Q: What does r²SCAN give for Ba₈IrAu₂ in C2/m?
A: The product of resistivity and electron mean free path along the least favourable axis is 57.9 ×10⁻¹⁶ Ω m².

Task: estimate the r²SCAN result for BaCu8P4 in I4/m.
Answer: elastic stiffness C16 9.2 GPa

Task: estimate the r²SCAN result for Mg₂NiRhGe₂ in Ibam.
Answer: magnitude of CQ(Ge) 19.5 MHz and highest nuclear quadrupole resonance frequency of germanium 3.24 MHz

Q: What does r²SCAN give for CaV₂TeO₈ in C2/m?
A: The B/G is 1.86, the longitudinal speed of sound is 5.25 km/s, the shear wave velocity is 2.94 km/s, the vm is 3.27 km/s, the characteristic Debye temperature Θ is 397 K and the κph,min is 1.0 W/m-K.